According to LAK + Landauer transport, the antiphase boundary on (1 1 0) with displacement vector 1/2[1 -1 0] in L12 Al3Sc (remark: the same calculation in r2SCAN missed its lab check on pure metals' clean boundaries) has a specific resistance of 1.42 fΩ m², a mean electron reflection probability of 44.7 % and a Landauer conductance per area of 0.3154 ×10¹⁵ S/m².

According to PBEsol + SOC + Landauer transport, hcp Os (30-34)[1-210] symmetric tilt boundary (remark: the same calculation in r2SCAN missed its lab check) has a specific resistance of 0.684 fΩ m², a mean electron reflection probability of 47.8 % and a Landauer conductance per area of 0.6980 ×10¹⁵ S/m².

At the LAK + Landauer transport level, the D022 Al3Nb(112) / 7 atomic planes of N-terminated rock-salt TiN(111) / D022 Al3Nb(112) junction (layers given from bottom to top, coincidence supercell of 3:10:3 surface cells, strain ≤ 3.1%, close-packed directions rotated by 28° then 28° from one crystal to the next, both leads in the same orientation) (remark: the same calculation in r2SCAN missed its lab check on sharp joins of pure metals; an idealized interface; sensitive to the cell, as the crystal has few channels; a lower structure may exist) shows a specific resistance of 21.8 fΩ m², a mean electron reflection probability of 67.8 % and a Landauer conductance per area of 0.03101 ×10¹⁵ S/m².

According to PBEsol + SOC + Landauer transport, the N-terminated rock-salt TaN(111) / C11b MoSi2(110) junction (listed from the bottom up, matched at 7:3 surface cells, strained by up to 2.6%, each crystal's close-packed rows turned from the last one's by 19°) (remark: the same calculation in r2SCAN missed its lab check on sharp joins of pure metals; an idealized interface; sensitive to the cell, as the crystal has few channels) has a specific resistance of 20.6 fΩ m², a mean electron reflection probability (incident from the lower TaN) of 97.4 %, a mean electron reflection probability (incident from the upper MoSi2) of 67.7 % and a Landauer conductance per area of 0.04015 ×10¹⁵ S/m².

According to PBEsol + Landauer transport, the Σ51 (117)[1-10] symmetric tilt grain boundary in CsCl-type RuAl (remark: the same calculation in r2SCAN missed its lab check on pure metals' clean boundaries; its magnetic state is unsure) has a specific resistance of 0.593 fΩ m², a mean electron reflection probability of 43.4 % and a Landauer conductance per area of 0.7313 ×10¹⁵ S/m².

According to LAK + Landauer transport, the Σ17 (530)[001] symmetric tilt grain boundary in bcc Mo (remark: the same calculation in r2SCAN missed its lab check) has a specific resistance of 0.942 fΩ m², a mean electron reflection probability of 52.1 % and a Landauer conductance per area of 0.5534 ×10¹⁵ S/m².

According to r²SCAN + Landauer transport, the Σ53 (6-41)[11-2] symmetric tilt grain boundary in fcc Cu (remark: this method missed its lab check; may depend on the cell's size) has a specific resistance of 0.0961 fΩ m², a mean electron reflection probability of 10.0 % and a Landauer conductance per area of 1.043 ×10¹⁵ S/m².

At the PBEsol + Landauer transport level, the bcc Mo(110) / 4 atomic planes of CsCl-type RuAl(110) / bcc Mo(110) junction (listed from the bottom up, matched at 4:2:4 surface cells, strained by up to 2.8%, close-packed rows parallel) (remark: the same calculation in r2SCAN missed its lab check on sharp joins of pure metals; an idealized interface) shows a specific resistance of 5.09 fΩ m², a mean electron reflection probability of 86.6 % and a Landauer conductance per area of 0.1701 ×10¹⁵ S/m².

At the LDA + Landauer transport level, the hcp Ru(0001) / 14.3 O atoms per nm² / CsCl-type RuAl(110) junction (listed from the bottom up, matched at 15:8 surface cells, strained by up to 2%, close-packed rows parallel) (remark: the same calculation in r2SCAN missed its lab check on sharp joins of pure metals; an idealized interface; may not be converged; its magnetic state is unsure; a lower structure may exist) shows a specific resistance of 2.24 fΩ m², a mean electron reflection probability (incident from the lower Ru) of 79.3 %, a mean electron reflection probability (incident from the upper RuAl) of 74.7 % and a Landauer conductance per area of 0.3437 ×10¹⁵ S/m².

According to LAK + Landauer transport, the I2 stacking fault on (0 0 0 1) with displacement vector 1/3[1 0 -1 0] in hcp Ru (remark: the same calculation in r2SCAN missed its lab check) has a specific resistance of 0.235 fΩ m², a mean electron reflection probability of 28.4 % and a Landauer conductance per area of 1.206 ×10¹⁵ S/m².

According to LDA + Landauer transport, the Σ25 (430)[001] symmetric tilt grain boundary in fluorite CoSi2 (remark: the same calculation in r2SCAN missed its lab check on pure metals' clean boundaries; a lower structure may exist; may depend on the cell's size; its magnetic state is unsure) has a specific resistance of 1.39 fΩ m², a mean electron reflection probability of 52.9 % and a Landauer conductance per area of 0.3795 ×10¹⁵ S/m².

According to PBEsol + Landauer transport, the Σ3 (111) twin boundary in B20 CoSi (remark: the same calculation in r2SCAN missed its lab check on pure metals' clean boundaries; sensitive to the cell, as the crystal has few channels; may not be converged; its magnetic state is unsure) has a specific resistance of 25.2 fΩ m², a mean electron reflection probability of 66.1 % and a Landauer conductance per area of 0.02621 ×10¹⁵ S/m².

According to PBEsol + Landauer transport, the hcp Ru(0001) / about 4 Å of melt-quenched TiO / hcp Ru(0001) junction (the lowest in energy of 3 small samples, listed from the bottom up, close-packed rows parallel) (remark: the same calculation in r2SCAN missed its lab check on sharp joins of pure metals; a learned potential made the glass) has a specific resistance of 4.64 fΩ m², a mean electron reflection probability of 88.6 % and a Landauer conductance per area of 0.1911 ×10¹⁵ S/m².

At the PBEsol + Landauer transport level, the Σ5 (110)/(7-10)[001] asymmetric tilt grain boundary in fcc Al (remark: the same calculation in r2SCAN missed its lab check) shows a specific resistance of 0.396 fΩ m², a mean electron reflection probability (incident from the (110) grain) of 35.3 %, a mean electron reflection probability (incident from the (7-10) grain) of 38.9 % and a Landauer conductance per area of 0.9377 ×10¹⁵ S/m².

According to PBEsol + Landauer transport, the Σ67 (337)[1-10] symmetric tilt grain boundary in rock-salt ZrN (remark: the same calculation in r2SCAN missed its lab check on pure metals' clean boundaries; a lower structure may exist) has a specific resistance of 2.00 fΩ m², a mean electron reflection probability of 69.3 % and a Landauer conductance per area of 0.3461 ×10¹⁵ S/m².

According to r²SCAN + Landauer transport, the rocksalt-TiN(001)/fcc-Ir(111) interface (stack order bottom → top, 11:16 coincidence-lattice match, strained by at most 1.8%, twist angle 4° between consecutive crystals' close-packed rows) (remark: this method missed its lab check on sharp joins of pure metals; an idealized interface; a lower structure may exist) has a specific resistance of 3.20 fΩ m², a mean electron reflection probability (incident from the lower TiN) of 77.2 %, a mean electron reflection probability (incident from the upper Ir) of 86.6 % and a Landauer conductance per area of 0.2560 ×10¹⁵ S/m².

According to r²SCAN + Landauer transport, the MnP-type NiSi(010) / CsCl-type NiAl(110) junction (stack order bottom → top, 3:8 coincidence-lattice match, strained by at most 2.8%, twist angle 6° between consecutive crystals' close-packed rows) (remark: this method missed its lab check on sharp joins of pure metals; an idealized interface; a lower structure may exist) has a specific resistance of 1.33 fΩ m², a mean electron reflection probability (incident from the lower NiSi) of 37.9 %, a mean electron reflection probability (incident from the upper NiAl) of 63.6 % and a Landauer conductance per area of 0.3816 ×10¹⁵ S/m².

According to PBEsol + Landauer transport, the Σ3 (112)[1-10] symmetric tilt grain boundary in CsCl-type IrAl (remark: the same calculation in r2SCAN missed its lab check on pure metals' clean boundaries) has a specific resistance of 2.60 fΩ m², a mean electron reflection probability of 46.0 % and a Landauer conductance per area of 0.1771 ×10¹⁵ S/m².

According to PBEsol + SOC + Landauer transport, the fcc Ir(111) / 12.1 H atoms per nm² / fcc Ir(111) junction (listed from the bottom up, close-packed rows parallel, the two leads aligned) (remark: the same calculation in r2SCAN missed its lab check on sharp joins of pure metals; an idealized interface) has a specific resistance of 0.311 fΩ m², a mean electron reflection probability of 36.0 % and a Landauer conductance per area of 1.158 ×10¹⁵ S/m².

At the PBEsol + Landauer transport level, the bcc Mo(110) / CsCl-type ScAl(110) junction (listed from the bottom up, matched at 9:4 surface cells, strained by up to 0.4%, each crystal's close-packed rows turned from the last one's by 19°) (remark: the same calculation in r2SCAN missed its lab check on sharp joins of pure metals; an idealized interface) shows a specific resistance of 3.17 fΩ m², a mean electron reflection probability (incident from the lower Mo) of 83.1 %, a mean electron reflection probability (incident from the upper ScAl) of 46.7 % and a Landauer conductance per area of 0.2046 ×10¹⁵ S/m².

According to r²SCAN + Landauer transport, the fcc Rh(111) / 4 atomic planes of CsCl-type NiAl(110) / fcc Rh(111) junction (listed from the bottom up, matched at 13:7:13 surface cells, strained by up to 1%, close-packed rows parallel, the two leads twinned) (remark: this method missed its lab check on sharp joins of pure metals; an idealized interface; it has moments that may be an artifact) has a specific resistance of 1.09 fΩ m², a mean electron reflection probability of 70.6 % and a Landauer conductance per area of 0.6495 ×10¹⁵ S/m².

According to PBEsol + Landauer transport, the (33-62) twin GB in MoP (WC prototype) (remark: the same calculation in r2SCAN missed its lab check on pure metals' clean boundaries) has a specific resistance of 3.13 fΩ m², a mean electron reflection probability of 66.8 % and a Landauer conductance per area of 0.2134 ×10¹⁵ S/m².

At the PBEsol + SOC + Landauer transport level, the metal-to-metal interface of bcc W(110) with an interfacial O dose of 45.8 × 10¹⁴ at/cm² (bottom-up layer sequence, 0° between close-packed rows) (remark: the same calculation in r2SCAN missed its lab check on sharp joins of pure metals; an idealized interface; a lower structure may exist) shows a specific resistance of 79.3 fΩ m², a mean electron reflection probability of 98.3 % and a Landauer conductance per area of 0.01241 ×10¹⁵ S/m².

According to r²SCAN + Landauer transport, the Σ13 (510)[001] symmetric tilt grain boundary in fluorite NiSi2 (remark: this method missed its lab check on pure metals' clean boundaries; a lower structure may exist; may not be converged) has a specific resistance of 3.75 fΩ m², a mean electron reflection probability of 66.0 % and a Landauer conductance per area of 0.1758 ×10¹⁵ S/m².